rSCAN gives MnLiTlRbH₆ in #156 (remark: doubtful: it includes the strain energy of another functional's geometry) a mixing energy relative to Tl₂LiMnH₆ and Rb₂LiMnH₆ in the P-3m1 structure of -2.729 meV atom⁻¹.